First-principles data

| Crystal | Symmetry | Case | Theory | Closest S-Ni contact [Å] | Closest S-Si contact [Å] | S offset from the nearest ideal Si position [Å] |
|---|---|---|---|---|---|---|
| Ni2Si | Pnma | interstitial S, most stable site, S next to 4 Ni and 2 Si | r2SCAN meta-GGA | 2.09 | 2.14 | 1.60 |